Calculations on the etch step (*Ge)(*Si)SiF2 + F2(g) → (*Si)SiF3 + *GeF (F2 breaking the Si-Ge back bond; once the site has reacted with 1 F2; Ge in place of one of the site's Si neighbours) on (2×1)-reconstructed Si(100) carrying one F on every dimer atom (in-plane supercell area: 1.18 nm2) with r²SCAN+rVV10 yield a ZPE correction to the adsorption energy before reaction of 0.02 eV.